PBEsol predicts that Br$_4$HgInSnTl (Cm, monoclinic) has a directional harmonic mean hole mass ⟨1/m$_h$*⟩⁻¹ of 0.460 m_e, a Voigt–Reuss–Hill shear modulus of 7.75 GPa, a Hill-averaged Young's modulus of 20.59 GPa, a Voigt-Reuss-Hill Poisson ratio ν$_{VRH}$ of 0.328 and a polycrystalline longitudinal elastic wave velocity v$_l$ of 2.178 km s⁻¹.
r2SCAN predicts that Ca2Au4ZnGaIn2 (C222) (on the lattice of Ba2Au4ZnGaIn2) has a calculated bandgap energy of 0.00 eV.
r2SCAN predicts that Al$_2$BInNP$_3$ (Cm, monoclinic) has a Γ-point frequency of the computational cell's topmost phonon branch of 835.0 cm^-1 and a mixing enthalpy with respect to Cm Al$_3$BNP$_3$ and Cm In$_3$BNP$_3$ of -68.39 meV per atom.
r2SCAN+rVV10 gives PbSnTe$_2$ (R-3m, rhombohedral) a calculated bandgap energy of 0.49 eV.
r2SCAN predicts that AgPtSi$_2$Sr (I-4m2, tetragonal) has a c-axis resistivity–mean free path product of 12.20 10⁻¹⁶ Ω m².
HSE06 predicts that Mg3Rh2Cu (P4/mmm) has a calculated bandgap energy of 0.00 eV.
PBEsol+DMFT predicts that vanadium digermanide (VGe$_2$) (I4/mmm, tetragonal) has a largest lasting magnetic moment of any d shell in the paramagnetic regime of 0.220 Bohr magnetons, a largest instantaneous d-shell magnetic moment of 1.902 Bohr magnetons and a quasiparticle mass enhancement of 1.249.
PBEsol gives B$_4$GaP$_4$Sb (I-4, tetragonal) a mean long-wavelength refractive index of 3.341.
r2SCAN predicts that BrClHg$_2$I$_4$ (P1, triclinic) has an electron effective mass m* of 0.79 m_e.
rVV10 predicts that PtSSe$_5$Sn$_2$ (P3m1, trigonal) has a lowest optical phonon frequency at Γ (imaginary shown as negative) of 23.03 cm^-1.
PBEsol gives Ge$_4$Hf$_4$PdPt$_3$ (P-43m, cubic) (with the lattice vectors of Ti$_4$PdPt$_3$Ge$_4$) a lowest optical phonon frequency at Γ (imaginary shown as negative) of 103.8 cm^-1.
PBEsol gives NaSeTeY (I2$_1$2$_1$2$_1$, orthorhombic) (remark: doubtful: it relaxed to a cell whose proportions differ from the given one's by over 8%; without LO-TO splitting) a highest-frequency Γ mode without LO–TO splitting of 230 cm^-1.
HISS gives Al$_2$CaLa (Fm-3m, cubic) a V/N of 26.5 Å3/atom.
PET-MAD-S 1.6 (machine-learned potential) gives Ga$_2$MoTi$_3$ (P4/mmm, tetragonal) a Voigt–Reuss–Hill shear modulus of 37.07 GPa, a Hill-averaged Young's modulus of 100.9 GPa, a single-crystal elastic constant C11 of 159.3 GPa, a single-crystal elastic constant C12 of 126.1 GPa, a single-crystal elastic constant C13 of 87.91 GPa and a single-crystal elastic constant C33 of 171.2 GPa.
PBEsol gives Pd3Si (Pm-3m) an E$_f$ of -0.46 eV atom⁻¹. When Pd3Si (Pnma) is measured, the formation enthalpy is -253 kJ/mol (298 K).
PBEsol+DMFT predicts that Ir$_2$RuW (I4/mmm, tetragonal) has a largest lasting magnetic moment of any d shell in the paramagnetic regime of 0.124 Bohr magnetons, a largest instantaneous d-shell magnetic moment of 1.537 Bohr magnetons and a quasiparticle mass enhancement of 1.080.